First-principles data

The reaction O-H* + Zr(NMe2)4 → O-Zr(NMe2)3* + HNMe2 (Zr(NMe2)4 = tetrakis(dimethylamido)zirconium) at a full inhibitor layer of (dimethylamino)trimethylsilane (bound by SiMe3(NMe2) + H* → SiC3H9* + C2H7N; 2.8 per nm²), less one molecule per cell, on amorphous SiO₂ with 4.1 OH/nm² (10 Pa gas pressure, 1.45 nm² cell) was studied in transition-state theory on HSE06-D3(BJ)//r²SCAN+rVV10 (remark: not checked against measurements; one patch of a glass that a learned potential made; the slab has a lower form; with estimated vibrations), where its activation energy from the local Arrhenius slope for gaseous product desorption at 250 °C equals 0.64 eV and its log10(k_des/s⁻¹) of the gaseous product at 250 °C equals 11.2.